DFT results

- Hg2K4PoSe (space group I41/amd, No. 141): r²SCAN+rVV10 bulk modulus B 20 GPa
- Pt12AlSn8Sb3Te12 (space group P1): r²SCAN+rVV10 bulk modulus B 111 GPa
- Cs2F5GdHNa (space group P3m1, No. 156): DFT-r2SCAN bulk modulus B 33 GPa
- CuKO5Te (space group P21/m, No. 11): r²SCAN+rVV10 bulk modulus B 51 GPa
- F15LiTiV2 (space group P21, No. 4): r²SCAN+U+rVV10 bulk modulus B 25 GPa
- Al2FeN4Si (space group Pmn21, No. 31): DFT-r2SCAN bulk modulus B 209 GPa
- BrC7Ga4Sc2Zr10 (space group P63/mmc, No. 194): DFT-r2SCAN bulk modulus B 136 GPa
- ZnInO(BO3) (space group Pnma): r²SCAN+rVV10 bulk modulus B 157 GPa
- O19Sc2Zr8 (space group P-4m2, No. 115): r²SCAN+rVV10 bulk modulus B 212 GPa
- P23Pd18S13 (space group P1, No. 1): DFT-r2SCAN bulk modulus B 65 GPa
- As2Ca3Ga2S2 (space group R-3m, No. 166): DFT-r2SCAN bulk modulus B 62 GPa
- Ge2V (space group I4/mmm, No. 139): DFT-r2SCAN bulk modulus B 145 GPa
- FeB-type LaSi: DFT-r2SCAN bulk modulus B 70 GPa
- Hf3Si2Zr (space group Cmmm, No. 65): DFT-r2SCAN bulk modulus B 143 GPa
- Mn6Zn2BN (space group Fm-3m): DFT-r2SCAN bulk modulus B 102 GPa
- F6OPb2Ti (space group P1, No. 1): DFT-r2SCAN bulk modulus B 44 GPa
- CoFeGaGe (space group F-43m, No. 216): DFT-r2SCAN bulk modulus B 149 GPa
- spinel Co2LiO4: DFT-r2SCAN bulk modulus B 164 GPa
- B4LaRe (space group Pbam, No. 55): r²SCAN+rVV10 bulk modulus B 213 GPa
- GaAl2GeSiAs3 (space group R3m): DFT-r2SCAN bulk modulus B 76 GPa
- CGaSnTi2 (space group R3m, No. 160): DFT-r2SCAN bulk modulus B 124 GPa
- Y3AlO6 (space group Cmc21): DFT-r2SCAN bulk modulus B 152 GPa
- OsSc2 (space group Pnma, No. 62): DFT-r2SCAN bulk modulus B 113 GPa
- Co2MnAl (space group Fm-3m): DFT-r2SCAN bulk modulus B 197 GPa
- C9NaNb2Ta7 (space group P4/mmm, No. 123): DFT-r2SCAN bulk modulus B 204 GPa
- Ag2MoO4 (space group Fd-3m): DFT-r2SCAN bulk modulus B 84 GPa
- GdH3Lu2O3 (space group Pnma, No. 62): DFT-r2SCAN bulk modulus B 131 GPa
- O8Se2Sn (space group P-3, No. 147): r²SCAN+rVV10 bulk modulus B 38 GPa
- NiSiTe (space group R-3m, No. 166): DFT-r2SCAN bulk modulus B 46 GPa
- Ca5YWO5NF6 (space group P1): r²SCAN+rVV10 bulk modulus B 102 GPa
- Ag2AuGe (space group Pmmn): DFT-r2SCAN bulk modulus B 104 GPa
- N4Ti3Zr (space group Pm-3m, No. 221): r²SCAN+rVV10 bulk modulus B 286 GPa